DFT results

Calculations on CH3C(CH2)N* on Si-terminated CoSi2(111) precovered with 16.1 Si*/nm² (surface cell area 1.12 nm²) with rev-vdW-DF2 yield a shortest bond from adsorbate C to surface Si of 1.92 Å, a shortest bond from adsorbate N to surface Si of 1.72 Å, a longest C-H bond length within the adsorbate of 1.11 Å, a longest C-C bond length within the adsorbate of 1.54 Å and a C-N bond length within the adsorbate of 1.28 Å.

With rev-vdW-DF2, we obtain for Cp adsorbed on Ni/Si-terminated NiSi(111) precovered with 10.4 O per nm² (surface cell area 1.16 nm²) (remark: the layer has a lower arrangement that the search missed; the search may have missed a lower arrangement of the layer; may include a further rebuilding of the surface) a shortest bond from adsorbate C to surface Si of 1.92 Å and a longest C-C bond length within the adsorbate of 1.55 Å.